[WC] TiCuSb [I4/mmm] (remark: doubtful: it includes the strain energy of another functional's geometry): ΔH_f = -0.3 eV atom⁻¹
[PBEsol] BaCoP2O7 [P-1], Ge substituting for P (site 1 of 2), 1 in 12: calculated ε(lowest unoccupied) − ε(highest occupied) = 0.000 eV
[HSE06] Sr2NbO4 [I4/mmm], neutral Nb vacancy, 35-atom cell, from the pure elements (remark: doubtful: it includes the strain energy of another functional's geometry): E_f = -0.4 eV
[r2SCAN] trigonal ScCoZn [P31m, No. 157], neutral point defect V(Sc), 27-atom supercell, referenced to the pure elements (remark: doubtful): E_f = 0.9 eV
[HSE06] chalcopyrite CdSnSb2, (110) surface plane, thickness t = 13.8 Å: ionization potential = 4.9 eV
[PBEsol] tetragonal CaGa2Ge [P4/mmm, No. 123]: cell volume per atom = 19 Å^3/atom
[WC] tetragonal NbV4Fe5 [P4/mmm, No. 123], (110) surface plane, thickness t = 5.9 Å (remark: doubtful): work function = 4.3 eV
[vdW-DF-C09] tetragonal SrCuF4 [I4/mcm, No. 140], point defect S(F), 1 of 16 replaced: calculated largest gap near E_F = 3.371 eV, calculated ε(lowest unoccupied) − ε(highest occupied) = 0.000 eV
[HSE06] orthorhombic Pt2CuAl [Pmmm, No. 47], point defect Ag(Cu), 1 of 8 replaced: substitution energy = 0.8 eV
[PET-MAD-S 1.6 (machine-learned potential)] rhombohedral Ba4SSe3 [R-3m, No. 166]: bulk modulus B_0 = 41 GPa
[HSE12s] rhombohedral SrMg2Zn2In2 [R-3m, No. 166], neutral point defect V(Sr), supercell of 49 atoms: density of states within about 0.4 eV of the Fermi energy = 0.276 states/eV per atom
[r2SCAN] trigonal GaBAs2 [P3m1, No. 156], neutral point defect B(As) (site 2 of 6), 48-atom supercell, referenced to the pure elements: E_f = 2.9 eV